DFT results

1. EtOH adsorbed on bare monoclinic HfO2(001), molecularly adsorbed at 0.95 per nm²: r2SCAN+rVV10 (remark: the surface is metastable, as it has a lower form; at best metastable, as a reacted form is lower in r2SCAN+rVV10) shortest O-Hf bond length between adsorbate and surface 2.32 Å, H-bond distance (shortest), adsorbate O-H donor, H···O acceptor 1.74 Å, maximum change in C–O bond length upon adsorption 0.043 Å, maximum change in O–H bond length upon adsorption 0.041 Å, maximum change in C–H bond length upon adsorption -0.012 Å